First-principles data

MnCs2Cl4F2 (I4/mmm) by HSE06 hybrid DFT => max abs(m) in Mn atomic spheres 2.71 μ_B